formula & functional & energy relative to the initial configuration [eV] \\
\hline
Si(001) with 1 Si removed and 1 C, 1 O and 2 H atoms added (configuration 448725) & PBEsol & -4.00 \\